First-principles data

r2SCAN gives ScPd3O6 (Cmmm, orthorhombic) a reflectance (450 nm) of 36 %, a reflectance (550 nm) of 41 %, a reflectance (633 nm) of 40 % and a reflectance (650 nm) of 39 %.
r2SCAN gives In3Pd2 (P-3m1, trigonal) an elastic constant (C11) of 157 GPa, an elastic constant (C12) of 80.0 GPa, an elastic constant (C13) of 70.3 GPa, an elastic constant (C33) of 204 GPa, an elastic constant (C44) of 42.5 GPa and an elastic constant (C14) of -1.7 GPa.